Compound, System, Method, Remark, Result
amorphous TiO2 with 4.1 OH per nm², "reaction O-H* + Si(nPr)(OMe)3 → O-Si(nPr)(OMe)2* + MeOH (Si(nPr)(OMe)3 = trimethoxy(propyl)silane), 1.46 nm² cell", ωB97M-V//r2SCAN+rVV10, not checked against measurements; one patch of a glass that a learned potential made, "reaction energy (from the separated reactants to the adsorbed products) -0.92 eV; reaction energy (from the separated reactants to the separated products) -0.47 eV; reaction energy (from the separated reactants to the separated products, with the surface annealed) -0.63 eV; desorption energy of the gaseous product 0.45 eV"
*SiBrCH₃ → *CH₃ + *SiBr on the Si-terminated (101̄2) facet of TaSi₂, -, RPBE//rev-vdW-DF2, not checked against measurements, reaction energy (each species adsorbed separately) -0.17 eV
elementary step *Al(acac)I2 → *AlI₂ + *acac on NiAl(110) (Al/Ni-terminated), acac: acetylacetonate, RPBE//rev-vdW-DF2, this method puts whole depositions too far uphill, reaction energy (each species adsorbed separately) -0.74 eV
reaction between adsorbed Ti(CH₃CH(CH₃)O)(NH) and adsorbed atomic hydrogen giving adsorbed Ti(NH) and CH₃CH(CH₃)OH on the (100) surface of TiN terminated by nitrogen and titanium, -, optB88-vdW//rev-vdW-DF2, this method puts whole depositions too far uphill, reaction energy (each species adsorbed separately) 1.97 eV
surface step CH₃C(C)CCH₃* + O* → CH₃C(C)CCH₂* + OH* on the (0001) face of ruthenium, -, r2SCAN+rVV10//rev-vdW-DF2, not checked against measurements, reaction energy (each species adsorbed separately) 0.46 eV
reaction Mo(N(CH3)2)4* → Mo(N(CH3)2)3* + N(CH3)2* on Si-terminated tetragonal MoSi2(112) precovered with 15.7 Si per nm², 1.65 nm² cell, RPBE//rev-vdW-DF2, this method puts whole depositions too far uphill; the surface itself rearranges; the layer rearranges into a lower form than its reference; an adsorbed state may be short-lived; the search may have missed a lower arrangement of the layer; the layer is metastable, reaction energy (each species adsorbed separately) -1.87 eV
Mo(NH)I₃* → Mo(NH)I₂* + I* on the Mo/N-terminated β-Mo₂N(001) surface, -, optB88-vdW//rev-vdW-DF2, this method puts whole depositions too far uphill; the program warned about an electronic state, reaction energy (each species adsorbed separately) -0.63 eV
"dehydrated amorphous SiO₂ with 1.4 free OH groups per nm² and strained, exposed Si atoms", "reaction PH3 → PH2* + H* (with the H going to the surface's O, opening one of the surface's Si-O bonds), 1.45 nm² cell", HSE06-D3(BJ)//r2SCAN+rVV10, not checked against measurements; one patch of a glass that a learned potential made; the slab has a lower form, reaction energy (from the separated reactants to the adsorbed products) -1.31 eV
breakdown of CHCO already adsorbed on molybdenum (321) into CH* and CO*, -, rev-vdW-DF2, not checked against measurements, reaction energy (each species adsorbed separately) -0.01 eV
adsorbate-free Ge(100) with p(2×2) dimer buckling, "reaction GeCl4 → GeCl3* + Cl*, 1.28 nm² cell", rev-vdW-DF2//r2SCAN+rVV10, not checked against measurements, reaction energy (from the separated reactants to the adsorbed products) -2.29 eV
reaction Ti(N(CH3)2)2(Cp)* → Ti(N(CH3)2)2* + (Cp)* on Si-terminated C49-TiSi2(021) (axes a < c < b), -, rev-vdW-DF2, this method puts whole depositions too far uphill, reaction energy (each species adsorbed separately) 0.28 eV
a-Si₃N₄ with 4.3 NH₂/nm² and 4.3 NH/nm², "reaction N-H* + Hf(NMe2)4 → N-Hf(NMe2)3* + HNMe2 (Hf(NMe2)4 = tetrakis(dimethylamido)hafnium) at a full inhibitor layer of HCOOH (bound by HCOOH + NH2* → CHO2* + NH3; 4.3 per nm²), 1.16 nm² cell", r2SCAN+rVV10, not checked against measurements; its edge-sharing tetrahedra may be unusually reactive; one patch of a glass that a learned potential made; the slab has a lower form, reaction energy (from the separated reactants to the adsorbed products) -1.25 eV
surface reaction cyclo[C(CH₂)CHCHCHCH](ads) → cyclo[C(CH)CHCHCHCH](ads) + H(ads) on Rh(111), -, rev-vdW-DF2, not checked against measurements, reaction energy (each species adsorbed separately) 0.47 eV
elementary step AlCl₃* → AlCl₂* + Cl* at the Al/Sc-terminated (111) surface of Al₃Sc, -, RPBE//rev-vdW-DF2, this method puts whole depositions too far uphill, reaction energy (each species adsorbed separately) -0.23 eV
dissociation of adsorbed Cp into adsorbed cyclo[CCHCHCHCH] and an adsorbed H atom on the Si-terminated NiSi₂(111) surface, -, r2SCAN+rVV10//rev-vdW-DF2, not checked against measurements, reaction energy (each species adsorbed separately) -0.07 eV
amorphous Al₂O₃ with 7.2 OH/nm², "reaction OctSH → C8H17S* + H* (by S-H scission; OctSH = 1-octanethiol), 2.22 nm² cell", rev-vdW-DF2//r2SCAN+rVV10, not checked against measurements; one patch of a glass that a learned potential made; the slab has a lower form, reaction energy (from the separated reactants to the adsorbed products) -0.60 eV
CCCC* → 2 C2* on Si-terminated CoSi₂(111), -, RPBE//rev-vdW-DF2, not checked against measurements; the surface itself rearranges, reaction energy (each species adsorbed separately) 0.21 eV
the reaction CH2OH* → CH2* + OH* on Al-terminated θ-CuAl2(001), -, rev-vdW-DF2, not checked against measurements, reaction energy (each species adsorbed separately) -2.01 eV
reaction Ir(EtCp)(CO)* → Ir(EtCp)* + CO* on Ir(111), -, rev-vdW-DF2, this method puts whole depositions too far uphill, reaction energy (each species adsorbed separately) -0.27 eV
amorphous HfO₂ with 6.7 OH/nm², "reaction O-H* + Hf(OtBu)4 → O-Hf(OtBu)3* + tBuOH (Hf(OtBu)4 = tetrakis(tert-butoxo)hafnium) at a full inhibitor layer of aniline (bound by aniline + OH* → C6H6N* + H2O; 4.2 per nm²), 1.19 nm² cell", r2SCAN+rVV10, "not checked against measurements; a surface atom is drawn up, over an unknown barrier; one patch of a glass that a learned potential made", reaction energy (from the separated reactants to the adsorbed products) 1.12 eV
reaction Si(CH3)3(N(C(CH3)(NCH3))(CH3))* → Si(CH3)2(N(C(CH3)(NCH3))(CH3))* + CH3* on Cu(111), -, rev-vdW-DF2, not checked against measurements, reaction energy (each species adsorbed separately) 0.25 eV
"Si(100)-(2×1), with one H on each dimer atom", "etch step (*Si)SiF3 + HCl(g) → *SiH + SiClF3(g) (HCl breaking the last Si-Si back bond; once the site has reacted with 2 HF), 1.18 nm² cell", HSE06-D3(BJ)//r2SCAN+rVV10, not checked against measurements; other bonds change too, "reaction energy (from the separated reactants to the adsorbed products, before desorption) -0.30 eV"
amorphous Ta₂O₅ with 4.7 OH/nm², "reaction O-H* + Ru(PhEt)(Et-chd) → O-Ru(PhEt)(Et-chd·H)* (Ru(PhEt)(Et-chd) = (1-ethyl-1,4-cyclohexadiene)(ethylbenzene)ruthenium), 1.27 nm² cell", optB88-vdW//r2SCAN+rVV10, not checked against measurements; a structure isn't fully relaxed; one patch of a glass that a learned potential made; the path runs on past a lower product; the slab has a lower form, reaction energy (from the separated reactants to the adsorbed products) -1.24 eV
"reaction between surface-bound Ta(NH)Br₄ and one hydrogen adatom to give Ta(NH)Br₃ and HBr, both adsorbed, on the N-terminated (101̄1) face of epsilon-phase TaN", -, RPBE//rev-vdW-DF2, this method puts whole depositions too far uphill, reaction energy (each species adsorbed separately) 1.65 eV